Computed values

compound	space group	case	theory	remark	result
carbon ditelluride	Pa-3, #205	-	HSE06+D3(BJ)	-	volume per atom 32.7 A^3/atom
AgRhS2	R-3m, #166	-	SevenNet-l3i5 (machine-learned potential)	-	lowest optical-branch frequency at the BZ center (negative for an imaginary mode) 52.76 cm-1
Ti3ZnN2	P63/mmc, #194	-	PBEsol	-	theoretical band-gap energy 0.00 eV
CaBeZn2O4	I-42m, #121	-	PBE0	-	bulk modulus B 108 GPa
Lu2Y2GaN5	R-3m	on the lattice of Lu2In2GaN5	PBE0	-	theoretical lowest direct band-gap energy E_dir 2.680 eV
Sc3Pd2Ga	P4/mmm, #123	-	LDA	doubtful: it includes the strain energy of another functional's geometry	formation energy per atom -0.83 eV/atom
Ag2AuIn	F-43m	-	HSE06	-	near-Fermi-level density of states (DOS, window half-width ≈ 0.2 eV) 0.230 states/eV per atom
Sc3InBN5	Imm2	-	r2SCAN	-	mass per unit volume 4.808 g cm⁻³; ⟨d_NN⟩ 2.015 Å; a-axis lattice constant 3.125 Å; unit cell dimension b 4.213 Å; unit cell dimension c 17.34 Å; average distance from the B site to its 6 nearest neighbors 2.217 Å
potassium hexafluorobromate	R-3, #148	at the lattice parameters of KClF6	r2SCAN	-	lowest optical-branch frequency at the BZ center (negative for an imaginary mode) 85.46 cm-1; orientationally averaged electronic relative permittivity ε_r,∞ 2.501; long-wavelength refractive index n_∞ averaged over polarisation directions 1.582; extraordinary minus ordinary refractive index 0.036
NiPtCu2	C2/m, #12	-	PBEsol+DMFT	-	theoretical band-gap energy 0.00 eV
PbHgSSe	P63mc, #186	P = 1 GPa	LDA	-	volume per atom 26.4 A^3/atom
aluminum vanadate	F-43m, #216	+1% equibiaxial strain in (001)	CHGNet 0.3.0 (machine-learned potential)	-	volume per atom 21.8 A^3/atom